DFT results

compound, space group, functional, density of states within about 0.4 eV of the Fermi level [states/eV per atom]
GST-124, "R-3m, rhombohedral", DFT-PBEsol, 0.465
WMo2ReS8, "Pmm2, orthorhombic", optB88-vdW, 0.247